A Sb_Hf center in Hf1 O4 Sn1 in Cmmm (1/4 substitution) was studied in LDA, where its calculated widest DOS gap near the Fermi level E_F equals 1.005 eV and its calculated E_LUMO − E_HOMO equals 0.000 eV. A P_N center (next to 3 Al and 1 Ga) in ordered Ga0.5Al0.5N in Pmn2_1 (1/16 substitution) was studied in PBEsol+D3(BJ), where its calculated widest DOS gap near the Fermi level E_F equals 2.531 eV and its calculated E_LUMO − E_HOMO equals 2.531 eV.